Computed values

[HISS] hexagonal La2O3 (P-3m1), C on La's site, net spin 3 μB at charge +4 and 2 μB at charge +3, in a metastable form at charge +3 (remark: it has rearranged away from the named sites; the same atoms are lower as another defect; the spin is unsure; the host also self-traps holes; such values missed their lab check): vertical optical transition energy for hole ionization at q = +4 = 2.15 eV
[r2SCAN+rVV10] θ-TaN(0001), with a full layer of NH in the places of the next N, surface N atom (bonded to 3 Ta, and to Ta of the adsorbate; 0.2 Å above the adsorbate-free surface's top heavy atom) beside the adsorbed product of the step N-TaCl4* + NH2 → N-TaCl3(NH2)* + Cl (earlier: TaCl5 binds at N-H and loses Cl as HCl), surface coverage 1.12 nm⁻² (remark: an idealized termination; the product may have lower forms): length of the shortest nitrogen–tantalum bond = 2.18 Å, largest bond length d(N–Ta) = 2.19 Å, length of the N-Ta bond to the adsorbed species = 1.89 Å